Task: estimate the HISS result for a substitutional platinum impurity at the silicon site in beta-silicon nitride in P6_3/m, No. 176 (net spin 0 μB at charge 0 and 1 μB at charge -1) (remark: a lower electronic state was found; such values missed their lab check).
Answer: luminescence band width at 0 K for capture of an electron by the defect with charge 0 0.44 eV and emission FWHM at 0 K for hole capture in charge state -1 0.45 eV

Q: What does ωB97X-D3(BJ) give for gaseous IrO2I2⁻ (singlet, anion of: diiododioxoiridium)?
A: The ZPE correction is 0.194 eV, the lowest vibrational frequency in the harmonic approximation is 43 cm-1 and the highest normal-mode frequency (harmonic) is 1078 cm-1.